Calculated properties

Calculations on Ga5NPAs3 (space group Cm) (under an applied pressure of 4 GPa) with GAM yield a calculated band gap of 0.28 eV.
With LAK, we obtain for Hf3PdCoAgAl3 (space group P-6) (on the lattice of Hf3PdCoCuAl3) a density of states within about 0.2 eV of the Fermi level of 0.345 states/eV per atom.